DFT results

* amorphous InGaZnO4, Zn atom (bonded to 5 O; 2.34 Å from the defect) at interstitial H (charge +1; as a hydroxyl; nearest metals Zn at 2.3 Å, Ga at 2.4 Å, Zn at 2.8 Å, In at 3.0 Å and Ga at 3.1 Å): r2SCAN (remark: such values missed their lab check; a learned potential made the glass; the structure isn't a minimum in HSE06; includes a lasting rearrangement of the glass) zinc-67 quadrupolar coupling C_Q -11.9 MHz, η (EFG) 0.80